model structure 3 for the SiO2-on-Si(001) system, Si atom (bonded to 4 O at 1.60 to 1.65 Å; 4.8 Å from the defect's centre; 3.0 Å into the amorphous SiO2 from the interface) at interstitial H (charge +1; 4.8 Å into the amorphous SiO2 from the interface) in a stack | r2SCAN ΔSCF on HSE06 geometries (remark: atoms' shifts narrowly missed their lab check; one small model of the interface; the frozen core made Si's shifts 12% too large in test molecules) | Si 2p CLS vs. the same atom with the defect absent 0.70 eV